Within PBEsol+D3, a 2D slab of monoclinic Bi₃SbTe₆ (Cm) (1 monolayer) is found to have an E_vac − E_CBM of 4.27 eV.
A (112̄0) slab of rhombohedral ordered MgS₀.₅Se₀.₅ (R3̄m) (5.6 Å slab) was studied in RPBE, where its E_vac − E_CBM equals 4.10 eV.